compound, space group, case, method, remark, result
ordered Ba0.5Sr0.5Al2S4, No. 21, -2% equibiaxial strain in (100), PET-MAD-S 1.6 (machine-learned potential), -, "energy relative to the unstrained cell 5.008 meV/atom; mean in-plane stress, positive in tension -1.677 GPa"
TaAs, I41md, "+2% uniaxial strain along [100], other dimensions held", GGA-PBEsol, -, "energy relative to the unstrained cell 6.116 meV/atom; uniaxial stress, positive in tension 5.604 GPa"
RuIn3, No. 136, uniaxial strain ε = -0.8% along [100], r²SCAN, -, "energy relative to the unstrained cell 0.581 meV/atom; uniaxial stress, positive in tension -0.975 GPa"
CsCoCl3, No. 194, +0.75% equibiaxial strain in (0001), MACE-MPA-0 (machine-learned potential), -, "energy relative to the unstrained cell 0.283 meV/atom; mean in-plane stress, positive in tension 0.208 GPa"
ZrSnSSe3, No. 8, +0.8% equibiaxial strain in (100), HSE06+D3(BJ), -, "energy relative to the unstrained cell 1.285 meV/atom; mean in-plane stress, positive in tension 1.054 GPa"
ordered BaHf0.5Zr0.5F6, No. 21, +1.5% equibiaxial strain in (100), r²SCAN, -, "energy relative to the unstrained cell 2.952 meV/atom; mean in-plane stress, positive in tension 2.638 GPa"
Cd3SSe2, No. 156, "+3.6% [0001] uniaxial strain, lateral dimensions fixed", Stillinger-Weber (force field), -, "energy relative to the unstrained cell 11.26 meV/atom; uniaxial stress, positive in tension 3.679 GPa"
ε-TeI4, -, +2.4% equibiaxial strain in (001), HSE06+D3, -, "energy relative to the unstrained cell 0.849 meV/atom; mean in-plane stress, positive in tension 0.147 GPa"
L10 TiRh, -, -1% equibiaxial strain in (001), CHGNet 0.3.0 (machine-learned potential), -, "energy relative to the unstrained cell 0.498 meV/atom; mean in-plane stress, positive in tension -0.629 GPa"
SbAs3Se6, No. 11, uniaxial strain ε = +1.6% along [100], PET-OMAD-S+D3(BJ) (machine-learned potential), -, "energy relative to the unstrained cell 0.955 meV/atom; uniaxial stress, positive in tension 0.859 GPa"
cinnabar CdTe, No. 152, "+1.2% shear, axes [11-20] and [0001]", PET-MAD-S 1.6+D3(BJ) (machine-learned potential), -, energy relative to the unstrained cell 0.194 meV/atom; shear stress 0.194 GPa
TiRh7, No. 225, "+2% biaxial strain in (110), no Poisson relaxation", r²SCAN, doubtful, energy relative to the unstrained cell 21.20 meV/atom
ordered In0.75Al0.25P0.75As0.25, No. 8, +2.4% equibiaxial strain in (010), CHGNet 0.3.0+D3(BJ) (machine-learned potential), -, "energy relative to the unstrained cell 3.273 meV/atom; mean in-plane stress, positive in tension 0.985 GPa"
Fe3C, P6322, "-2.25% biaxial strain in the (0001) plane, other dimensions held", GGA-PBEsol, -, "energy relative to the unstrained cell 15.79 meV/atom; mean in-plane stress, positive in tension -12.87 GPa"
C5H4F2OS2, No. 15, +1.5% equibiaxial strain in (100), r2SCAN+D3(BJ), -, "energy relative to the unstrained cell 0.470 meV/atom; mean in-plane stress, positive in tension 0.367 GPa"
La2Au2CuPt3, No. 8, +2.4% equibiaxial strain in (001), GGA-PBEsol, -, "energy relative to the unstrained cell 9.179 meV/atom; mean in-plane stress, positive in tension 3.110 GPa"
LaOsAl4, No. 51, +2.4% equibiaxial strain in (010), r²SCAN, doubtful, energy relative to the unstrained cell 9.931 meV/atom
BaMg2P2O8, P-3, -3% biaxial strain in the (0001) plane, SevenNet-0 (machine-learned potential), -, "energy relative to the unstrained cell 9.325 meV/atom; mean in-plane stress, positive in tension -3.119 GPa"
chalcopyrite MgSiN2, I-42d, +1.2% biaxial strain in the (001) plane, GGA-PBEsol, -, "energy relative to the unstrained cell 1.426 meV/atom; mean in-plane stress, positive in tension 1.815 GPa"
beta-MgMoO4, No. 12, "-2.25% biaxial strain in (001), no Poisson relaxation", GGA-PBEsol, -, "energy relative to the unstrained cell 10.27 meV/atom; mean in-plane stress, positive in tension -5.286 GPa"
Ti2Ta5, No. 166, uniaxial strain ε = +2% along [11-20], PET-MAD-S 1.6 (machine-learned potential), -, "energy relative to the unstrained cell 1.471 meV/atom; uniaxial stress, positive in tension 1.341 GPa"
Pu2Co, No. 189, "+3.6% biaxial strain in (0001), no Poisson relaxation", CHGNet 0.3.0 (machine-learned potential), -, "energy relative to the unstrained cell 26.51 meV/atom; mean in-plane stress, positive in tension 5.104 GPa"
Cu2CdGeSe2Te2, No. 5, "-2.4% biaxial strain in (010), no Poisson relaxation", GGA-PBEsol, -, "energy relative to the unstrained cell 12.46 meV/atom; mean in-plane stress, positive in tension -3.363 GPa"
Pt5Ni2, No. 139, uniaxial strain ε = +1.5% along [110], MEAM (force field), -, "energy relative to the unstrained cell 1.605 meV/atom; uniaxial stress, positive in tension 2.507 GPa"
TiAl3Cu12, No. 42, uniaxial strain ε = -0.5% along [100], EAM (force field), doubtful: it relaxed to a cell whose proportions differ from the given one's by over 8%, "energy relative to the unstrained cell 0.139 meV/atom; uniaxial stress, positive in tension -0.646 GPa"
Pb3Au2Zn2P4, No. 164, "+1.2% shear, axes [11-20] and [0001]", PET-OMat-S (machine-learned potential), -, energy relative to the unstrained cell 0.257 meV/atom; shear stress 0.307 GPa
ordered Ta0.5Nb0.5Pd3, No. 187, +2% equibiaxial strain in (11-20), PET-MAD-S 1.6 (machine-learned potential), -, "energy relative to the unstrained cell 12.02 meV/atom; mean in-plane stress, positive in tension 6.165 GPa"
In3NP2, No. 156, +0.8% equibiaxial strain in (0001), r²SCAN, -, "energy relative to the unstrained cell 1.233 meV/atom; mean in-plane stress, positive in tension 1.224 GPa"
Ba5ZnCd5, No. 38, "+2% biaxial strain in (001), no Poisson relaxation", SevenNet-0 (machine-learned potential), -, "energy relative to the unstrained cell 3.889 meV/atom; mean in-plane stress, positive in tension 0.777 GPa"
GaAl3SbAs3, P3m1, "+2.4% biaxial strain in the (0001) plane, other dimensions held", r²SCAN, -, "energy relative to the unstrained cell 14.00 meV/atom; mean in-plane stress, positive in tension 3.635 GPa"
FeSeO, No. 14, "+2.4% biaxial strain in (100), no Poisson relaxation", r²SCAN, -, "energy relative to the unstrained cell 16.24 meV/atom; mean in-plane stress, positive in tension 8.684 GPa"
MnCo2Pt8, C2/m, -1% biaxial strain in the (100) plane, PET-OMat-S (machine-learned potential), -, "energy relative to the unstrained cell 2.251 meV/atom; mean in-plane stress, positive in tension -2.536 GPa"